DFT results

With r2SCAN, we obtain for Cu2Ni5La4 [P2/m] a unscreened plasma energy of free electrons of 2.76 eV, a least unscreened plasma energy over polarisations of 2.38 eV, a lowest plasmon of 11.27 eV, a sunlight absorbed by an opaque piece of 44 %, a daylight through a 10 nm film of 22 % and a width of hyperbolic range of 0.00 eV.
With r2SCAN, we obtain for the 99Ru Mössbauer spectrum of Ru2TiAl [P4/mmm] an isomer shift against Ru metal (Ru) of -0.21 mm/s, a quadrupole coupling (Ru) of -0.39 mm/s, a field gradient Vzz (Ru) of -5.03 ×10²¹ V/m² and a field gradient's asymmetry (Ru) of 0.26.
Calculations on Ti3Ga2O [P4132] with r2SCAN yield a mean Bader basin volume (Ti) of 11.1 Å³, a mean Bader basin volume (Ga) of 18.0 Å³ and a mean Bader basin volume (O) of 10.1 Å³.
Calculations on Al4AgIrY2 [Amm2] with r2SCAN yield a unscreened plasma energy of free electrons of 3.62 eV, a least unscreened plasma energy over polarisations of 2.43 eV, a lowest plasmon of 14.54 eV, a plasmonic quality −ε1/ε2 at 633 nm of 0.11, a sunlight absorbed by an opaque piece of 45 % and a daylight through a 10 nm film of 26 %.
Calculations on CdCa3Br6Cl2 [C2/m] with r²SCAN+rVV10 yield a distance to the next valence band of 0.00 eV.
With r2SCAN, we obtain for PtIr3 [R-3m] a unscreened plasma energy of free electrons of 8.29 eV, a least unscreened plasma energy over polarisations of 7.27 eV, a plasmonic quality −ε1/ε2 at 633 nm of 0.82, a sunlight absorbed by an opaque piece of 19 %, a daylight through a 10 nm film of 11 % and a width of hyperbolic range of 0.00 eV.
With r2SCAN, we obtain for Zr2B [C2/m] a volume of 16.9 Å³/atom.
With r2SCAN, we obtain for CoAl2 [P4/mmm] a nearest neighbours (Co–Al) of 2.43 Å.
With r2SCAN, we obtain for Au2Ca3Sr2 [C2/m] a mean Bader basin volume (Sr) of 27.6 Å³, a mean Bader basin volume (Ca) of 26.0 Å³ and a mean Bader basin volume (Au) of 54.9 Å³.
With r²SCAN+U, we obtain for MoTaMg2O6 [P21/m] a formation energy of -2.79 eV/atom.
Calculations on C6H8AgIN2 [P-1] with r²SCAN+rVV10 yield a hole mass (along a) of 0.53 m_e.
Calculations on IrRuNbMg [F-43m] with r2SCAN yield a calculated band gap with spin-orbit coupling of 0.00 eV.
With r²SCAN+rVV10, we obtain for InF4 [C2/m] a mean Bader charge (In) of 2.19 e and a mean Bader charge (F) of -0.55 e.
Calculations on Ce3PbCs3Te8 [R-3m] with r²SCAN+rVV10 yield a volume of 43.0 Å³/atom.
Calculations on Sn3GaMg4Sr2 [P-4m2] with r2SCAN yield a colour CIELAB (L*) of 74, a colour CIELAB (a*) of -4, a colour CIELAB (b*) of -7 and a colour CIELAB (C*) of 8.
Calculations on Ga3Dy [R-3m] with r2SCAN yield a permittivity at 633 nm (ε1) of -13 and a permittivity at 633 nm (ε2) of 35.
With r²SCAN+U, we obtain for cobalt chromate [I41md] a mean Bader charge (Co) of 1.64 e, a mean Bader charge (Cr) of 2.13 e and a mean Bader charge (O) of -0.94 e.
With r2SCAN, we obtain for Al3NiLa [Pnma] a field gradient Vzz (La) of 11.5 ×10²¹ V/m², a field gradient's asymmetry (La) of 0.50, a quadrupole coupling size (La) of 57.1 MHz, a highest NQR line (La) of 11.9 MHz, a field gradient Vzz (Ni) of 2.18 ×10²¹ V/m² and a field gradient's asymmetry (Ni) of 0.12.
Calculations on VTlFr2F6 [R-3m] with r²SCAN+U yield a sizes of spin moments (with spin-orbit coupling, V) of 1.55 μB and a net spin moment (with spin-orbit coupling) of 2.00 μB per formula unit.
With r²SCAN+rVV10, we obtain for Rb3Nd2AcSe6 [C2/m] a formation energy of -2.04 eV/atom.
Calculations on C7H3OClF2 [P-1] with r²SCAN+SOC yield a valence spin splitting of 0.00 meV, a valence spin splitting coefficient α of 0.00 eV Å, a conduction spin splitting of 0.00 meV and a conduction spin splitting coefficient α of 0.00 eV Å.
Calculations on ZnTi6Sb [P-6m2] with r2SCAN yield a mean Bader basin volume (Ti) of 14.4 Å³, a mean Bader basin volume (Zn) of 20.4 Å³ and a mean Bader basin volume (Sb) of 28.4 Å³.
Calculations on TlYGeCl6 [P312] with r²SCAN+rVV10 yield an electrons per atom (filled shells, Tl 6s) of 2.0, a band centre from the valence band top (filled shells, Tl 6s) of -3.20 eV, an electrons per atom (filled shells, Tl 6p) of 0.7, an electrons per atom (filled shells, Y 4d) of 1.6, an electrons per atom (filled shells, Ge 4s) of 2.0 and a band centre from the valence band top (filled shells, Ge 4s) of -5.50 eV.
Calculations on TcPaPO [P4/nmm] with r2SCAN yield a plasma frequency of 2.09 eV, a rms Fermi velocity of 2.58 ×10⁵ m/s, a resistivity times mean free path of 31.6 ×10⁻¹⁶ Ω m², a lowest plasma frequency of 0.91 eV, a highest plasma frequency of 2.47 eV and a resistivity times mean free path along best axis of 22.7 ×10⁻¹⁶ Ω m².